DFT results

crystal & system & functional & remark & isotropic part of the zinc-67 hyperfine coupling [MHz] & axial component (A∥ − A$_{iso}$)/2 of the ⁶⁷Zn hyperfine tensor [MHz] \\
\hline
B4 ZnO & substitutional Re on the Zn site, charge +2, spin 3/2, about Cs symmetry, nucleus: Zn with 4 O at 1.92 to 2.09 Å, 3.06 Å from the atom with the most spin, mean of 2 alike & DD-PBE0 on HSE06 geometries & the isotropic part lacks core polarization & 7.97 & 0.21 \\
β-Ga$_2$O$_3$ & defect pair of substitutional Zn on the Ga site and substitutional Fe on the Ga site, charge +2, spin 3, on the Ga site with 4 O at a mean 1.84 Å and the Ga site with 6 O at a mean 2.00 Å, about C1 symmetry, nucleus: Zn with 4 O at 1.89 to 2.00 Å, part of the defect, 3.3 Å from the atom with the most spin & PBEsol on HSE06 geometries & the ground state is unsure; not a gapped ground state in this method; the isotropic part lacks core polarization & -1.09 & 0.60 \\
wurtzite AlN & defect pair of substitutional Zn on the Al site and substitutional Hf on the Al site, charge +1, spin 1/2, about Cs symmetry, nucleus: Zn with 4 N at 1.96 to 2.19 Å, part of the defect, 2.19 Å from the atom with the most spin & PBEsol on HSE06 geometries & the isotropic part lacks core polarization & -20.0 & 8.26 \\